Calculated properties

With HSE, we obtain for Sb6WO12 [R-3] a ΔEf of -1.47 eV/atom.

Calculations on BrI [Cmcm] (-3% biaxial strain in the (001) plane) with r2SCAN+D3(BJ) yield a CBM effective mass of 0.78 mₑ.

With r²SCAN, we obtain for HfZrTi2O8 [Cm] a lattice parameter a of 10.85 Å, a b lattice parameter of 3.926 Å, a c lattice constant of 7.726 Å, a density ρ of 5.313 g/cm³, a mean distance to the closest neighbouring atom of 1.954 Å and a ∠(a, c) of the conventional cell of 110.5 °.

Calculations on MoPt3 [Pm-3m] (+0.75% biaxial strain in the (001) plane) with HSE yield a volume of 15.4 Å³ per atom.

Calculations on RbAsF4 [C2] with HSE yield a calculated direct band gap of 6.305 eV.

Calculations on Ti2SnN [P63/mmc] (-1% biaxial strain in the (0001) plane) with N12 yield a volume of 13.9 Å³ per atom.

Calculations on Ge6S3Se2Te [Cm] with GGA-PBEsol yield a volume of 21.5 Å³ per atom.

With mTASK, we obtain for AgCN [R3m] (+0.5% biaxial strain in the (11-20) plane) a CBM effective mass of 0.72 mₑ.